Computed values

## B4 ZnO, N_O–Na_Zn pair, charge -1, spin 1/2, about C3v symmetry, nucleus: Zn with 1 N at 1.93 Å and 3 O at 1.98 to 2.01 Å, 1.93 Å from the atom with the most spin, mean of 3 alike
DD-PBE0 on HSE06 geometries results
remark: the isotropic part lacks core polarization
isotropic ⁶⁷Zn hyperfine coupling a: -27.1 MHz
axial ⁶⁷Zn hyperfine coupling b (A∥ = a + 2b): -2.21 MHz